First-principles data

Ca3Pt4Si4 (Immm), (011) surface, ending in half a plane of Ca over Ca and Pt by r²SCAN => work function φ 2.8 eV